DFT results

Crystal; Symmetry; Functional; Volume [Å³ per atom]
Ra₂Al₂O₅; Ima2; r2SCAN; 14.6
Pd₁₃In₉; C2/m; r2SCAN; 17.4